{"compound": "VSCl", "space_group": "C2/m, #12", "system": "[010] axis strained uniaxially by -1.6%", "method": "rev-vdW-DF2", "average volume per atom [Å3/atom]": 18.0}
{"compound": "MgFePdPt", "space_group": "Pmma", "system": "Pmma order with 100% unlike pairs", "method": "PBEsol", "average volume per atom [Å3/atom]": 14.4}
{"compound": "Ni4Cu3Zn", "space_group": "I4/mmm", "method": "r2SCAN", "average volume per atom [Å3/atom]": 11.1}
{"compound": "Na2LaBiSe4", "space_group": "P2/m, #10", "method": "r2SCAN-L", "average volume per atom [Å3/atom]": 27.5}